Q: What does PET-OMat-S (machine-learned potential) give for orthorhombic Hf6Fe2CoN6 [Fmmm]?
A: The E_f is -1.42 eV atom⁻¹.

Task: estimate the PET-OMat-S (machine-learned potential) result for Ba substituting for K (next to 4 K, 3 Mg and 4 Sn) in K4MgCdSn2 [P-6m2] (1 in 16).
Answer: energy of substitution -0.55 eV

Q: What does N12-SX give for the (001) orthorhombic RbKS surface [Pnma] (9.4 Å film) (remark: doubtful: it includes the strain energy of another functional's geometry)?
A: The E_surf is 0.25 J/m².

Task: estimate the HSE06 result for Ag2HgSiSeTe3 [Cm].
Answer: mean atomic volume 30.2 Å^3/atom

Q: What does r²SCAN-L give for the (110) tetragonal Sc3Ru2Cu surface [P4/mmm] (9.1 Å film)?
A: The work function is 3.95 eV.

Q: What does SevenNet-l3i5 (machine-learned potential) give for a gold dopant on a platinum site (Au_Pt) in rhombohedral PtPd2Ge4 [R-3m] (1 in 4)?
A: The energy of substitution is 0.96 eV.

Task: estimate the r²SCAN result for monoclinic HfZrTi2Si8 [Pm].
Answer: lattice parameter a 7.215 Å, cell length b 3.608 Å and cell parameter along the c axis 7.323 Å

Task: estimate the r²SCAN result for Ba6Al3InO12 [Amm2].
Answer: D_calc 5.939 g/cm³, average nearest-neighbour interatomic distance 2.137 Å, lattice parameter a 5.583 Å, cell length b 5.583 Å, cell parameter along the c axis 21.74 Å and average distance d_avg from In to the 5 nearest atoms 2.122 Å

Task: estimate the AM05 result for Ti substituting for Hf (13-fold site) in Hf4RhZn [P4/mmm] (1 in 16).
Answer: mean density of states in a window of roughly ±0.4 eV centred on EF 0.688 states/eV per atom

Q: What does HSE06 give for the (110) orthorhombic Ag2SnTe3 surface [Cmc21] (6.7 Å film)?
A: The E_surf is 0.23 J/m².

Q: What does r²SCAN+rVV10 give for the (101) tetragonal Th2Ge surface [I4/mcm] (11.6 Å film)?
A: The work function is 3.03 eV.

Task: estimate the r²SCAN result for the (100) monoclinic Y2Ni2Cu3 surface [C2/m] (13.2 Å film).
Answer: work function 3.11 eV